First-principles data

Calculations on Mn$_{2}$CuGaN [P4/mmm] with PET-OMat-S (machine-learned potential) (remark: not the ground state) yield a bulk modulus B of 147 GPa.
With PBEsol, we obtain for MgAu5P [P4/mmm] a formation enthalpy of -0.15 eV/atom.